Simulation summary

Formula & Symmetry & System & Theory & Remark & Result \\
\hline
ordered SrAl$_{0.25}$Ga$_{0.75}$Ge & P$\bar{6}$m2 & - & PBEsol+D3(BJ) & doubtful: it includes the strain energy of another functional's geometry & heat of formation -0.57 eV per atom \\
NbWSe$_2$S$_2$ & P3m1 & neutral niobium-site vacancy (V$_{\mathrm{Nb}}$), pure-element reservoirs, 24-atom supercell & SevenNet-0 (machine-learned potential) & doubtful: it includes the strain energy of another functional's geometry & formation energy 3.72 eV \\
Cr2C & P-3m1 & (10-10) surface, 12.1 Å film & DFT-PBEsol & doubtful & mean nearest-neighbour distance 1.919 Å; film thickness measured between the outermost atomic centers 10.63 Å; minimum nearest-neighbour distance 1.883 Å \\
MgZr$_2$O$_5$ & Cmcm & (001) surface, 10.4 Å slab & HSE06@PBE & - & calculated lowest direct band-gap energy E$_{dir}$ 5.435 eV \\
MoVS$_4$ & P$\bar{6}$m2 & niobium substituting for molybdenum (Nb$_{\mathrm{Mo}}$), on 1 of 4 sublattice sites & DFT-PBE & doubtful: it includes the strain energy of another functional's geometry & substitutional energy -0.41 eV \\
GaInAsSb & P3m1 & - & PET-OMat-S (machine-learned potential) & - & average volume per atom 29.9 Å³/atom \\
CoNi$_2$S$_4$ & I4$_1$/amd & iron substituting for cobalt (Fe$_{\mathrm{Co}}$), on 1 of 4 sublattice sites & DFT-PBE & doubtful & substitutional energy -0.03 eV \\
CaCo$_2$P$_2$ & I4/mmm & neutral calcium-site vacancy (V$_{\mathrm{Ca}}$), 25 atoms/cell & DFT-PBEsol & - & N(E) within ~0.4 eV of E$_F$ 0.665 states/eV per atom; electron spin polarization in an energy window around E$_F$ 15.03 %; total spin magnetic moment of the cell 4.654 μB; maximum local spin moment 0.461 μB \\
LiAl$_5$O$_8$ & Pmna & - & DFT-PBEsol & - & incompressibility 204 GPa \\
Ba$_3$In$_2$O$_6$ & I4/mmm & (101) surface, 8.2 Å slab & DFT-PBEsol & - & ionisation energy 4.60 eV \\
hexagonal vanadium disilicide & - & (0001) surface, 10.5 Å slab & DFT-PBEsol & - & mean nearest-neighbour distance 2.467 Å; film thickness measured between the outermost atomic centers 8.537 Å; minimum nearest-neighbour distance 2.424 Å \\
In2GaAlAs4 & Cm & (010) surface, 10.5 Å film & MS2 & - & ionisation energy 5.20 eV \\
TaNi$_3$ & Pmmn & - & DFT (LDA) & doubtful: it includes the strain energy of another functional's geometry & heat of formation -0.36 eV per atom \\
Ge$_6$STe$_5$ & P1 & indium substituting for germanium (In$_{\mathrm{Ge}}$) (site 1 of 6), on 1 of 12 sublattice sites & DFT-PBEsol & - & calculated HOMO-LUMO energy gap ΔE$_{HL}$ 0.000 eV \\
ordered In$_{0.25}$Ga$_{0.75}$As & Cm & (010) surface, 4.1 Å slab & DFT-PBE & - & ionisation energy 5.44 eV \\
RuCo$_5$ & P2/m & - & PET-OMat-S (machine-learned potential) & - & heat of formation 0.11 eV per atom \\